Computed values

transition-state theory on optB88-vdW//r2SCAN+rVV10 predicts that the reaction [C6H13S]* + Ru(tmm)(CO)3 → [C6H13S]Ru(tmm)(CO)2* + CO (Ru(tmm)(CO)3 = tricarbonyl(trimethylenemethane)ruthenium) at a full inhibitor layer of hexanethiol (bound by HexSH → C6H13S* + ½ H2; 5.6 per nm²) on bare TiN(100) (1.78 nm² cell, gas at 10 Pa) (remark: not checked against measurements; from a constrained structure, not a true saddle; its electronic state is in doubt; the final products' energy is unknown; with estimated vibrations) has a log10(r<sub>net</sub> / s⁻¹) per site at 150 °C, competing reactions neglected of -79.5, a log10(r<sub>net</sub> / s⁻¹) per site at 250 °C, competing reactions neglected of -64.8 and a log10(r<sub>net</sub> / s⁻¹) per site at 350 °C, competing reactions neglected of -54.7.
transition-state theory on optB88-vdW//r2SCAN+rVV10 gives the reaction Mo(cht)(CO)3 → C10H7MoO3* + H* (by C-H scission; Mo(cht)(CO)3 = tricarbonyl(cycloheptatriene)molybdenum) at a full inhibitor layer of aniline (bound by aniline → C6H6N* + ½ H2; 2.0 per nm²) on pristine W(110) (1.48 nm² periodic slab, gas held at 10 Pa) (remark: not checked against measurements; assumes that the H is carried off; with estimated vibrations) a log10(r<sub>net</sub> / s⁻¹) per site at 150 °C, competing reactions neglected of 4.2, a log10(r<sub>net</sub> / s⁻¹) per site at 250 °C, competing reactions neglected of 4.1 and a log10(r<sub>net</sub> / s⁻¹) per site at 350 °C, competing reactions neglected of 3.2.
transition-state theory on optB88-vdW//r2SCAN+rVV10 gives the reaction [C7H17NO2Si]H* + Ru(EtCp)2 → [C7H17NO2Si]Ru(EtCp)* + EtCpH (Ru(EtCp)2 = bis(ethylcyclopentadienyl)ruthenium) at a full inhibitor layer of (3-aminopropyl)triethoxysilane (bound by APTES + H* → SiC7H18NO2* + C2H6O; 1.4 per nm²), less one molecule per cell, on amorphous SiO<sub>2</sub> with 4.1 OH per 100 Å² of surface (1.45 nm² periodic slab, gas held at 10 Pa) (remark: not checked against measurements; an unconfirmed saddle; one patch of a glass that a learned potential made; other bonds change too; the product can fall back, so it assumes a further step that takes 1 s; the separated products may be too high; the slab has a lower form; with estimated vibrations) a log10(r<sub>net</sub> / s⁻¹) per site at 150 °C, competing reactions neglected of -23.5, a log10(r<sub>net</sub> / s⁻¹) per site at 250 °C, competing reactions neglected of -18.4 and a log10(r<sub>net</sub> / s⁻¹) per site at 350 °C, competing reactions neglected of -17.1.
transition-state theory on r2SCAN+rVV10 gives the reaction O-[C4H13NSi]* + MoO2Cl2 → O-MoOCl2(O[C4H13NSi])* at a full inhibitor layer of bis(dimethylamino)dimethylsilane (bound by SiMe2(NMe2)2 + 2 H* → SiC4H13N* + C2H7N; 2.0 per nm²), less one molecule per cell, on amorphous WO<sub>3</sub>, OH coverage 4.1 nm⁻² (native WOx model) (1.46 nm² periodic slab, gas held at 10 Pa) (remark: not checked against measurements; one patch of a glass that a learned potential made; the product can fall back, so it assumes a further step that takes 1 s; with estimated vibrations) a log10(r<sub>net</sub> / s⁻¹) per site at 250 °C, competing reactions neglected of -11.3, a log10(r<sub>net</sub> / s⁻¹) per site at 400 °C, competing reactions neglected of -11.7 and a log10(r<sub>net</sub> / s⁻¹) per site at 550 °C, competing reactions neglected of -12.1.